DFT results

CuScSn [P63mc], on the lattice of CuTiSn
functional: HSE06
electronic density of states near the Fermi level (within about 0.2 eV): 0.364 states/eV per atom

MgNb2Ni3 [P4/mmm]
functional: HISS
electronic density of states near the Fermi level (within about 0.2 eV): 0.445 states/eV per atom

ScNb4Cu [P4/mmm], lattice parameters set to ScZr4Cu values
functional: HSE03
electronic density of states near the Fermi level (within about 0.2 eV): 1.295 states/eV per atom

Nb6CN2 [P-31m]
functional: LDA
electronic density of states near the Fermi level (within about 0.2 eV): 0.365 states/eV per atom

Co2AlSi [P4/mmm]
functional: GAM
electronic density of states near the Fermi level (within about 0.2 eV): 0.305 states/eV per atom
⟨v_F⟩: 5.412 10⁵ m/s
electron spin polarization in an energy window around E_F: 49.54 %
largest on-site spin moment: 0.661 μB

zirconium disilicide [Cmcm]
functional: r²SCAN
electronic density of states near the Fermi level (within about 0.2 eV): 0.222 states/eV per atom
direction-averaged Drude plasma frequency: 3.752 eV
directionally averaged resistivity–mean free path product: 23.80 10⁻¹⁶ Ω m²

PtAl3 [P-3m1]
functional: M06-SX
electronic density of states near the Fermi level (within about 0.2 eV): 0.222 states/eV per atom
⟨v_F⟩: 9.123 10⁵ m/s

Ta4NbWC3 [P3m1]
functional: r²SCAN
remark: doubtful: the k-mesh, or the interpolation on it, may be too coarse
electronic density of states near the Fermi level (within about 0.2 eV): 0.311 states/eV per atom

Mg2LiAg [Fm-3m]
functional: WC+SOC
electronic density of states near the Fermi level (within about 0.2 eV): 0.344 states/eV per atom
⟨v_F⟩: 10.15 10⁵ m/s

NbIr [P21/m]
functional: LDA
electronic density of states near the Fermi level (within about 0.2 eV): 0.698 states/eV per atom
⟨v_F⟩: 4.704 10⁵ m/s

MnCo2Al [Fm-3m]
functional: WC
electronic density of states near the Fermi level (within about 0.2 eV): 0.533 states/eV per atom
⟨v_F⟩: 1.646 10⁵ m/s
electron spin polarization in an energy window around E_F: 83.54 %
largest on-site spin moment: 2.574 μB

tetrataenite (NiFe), +0.5% biaxial strain parallel to (110)
functional: HSE03
electronic density of states near the Fermi level (within about 0.2 eV): 0.351 states/eV per atom
electron spin polarization in an energy window around E_F: -38.01 %
largest on-site spin moment: 3.424 μB
strain energy: 10.93 meV atom⁻¹
average in-plane normal stress (+ tensile, − compressive): 2.803 GPa
experiment: unstrained Fe0.5Ni0.5 (alloy, Fm-3m): ordered moment 2.54 μB (single crystal, for Fe, 300 K, disordered, neutron scattering)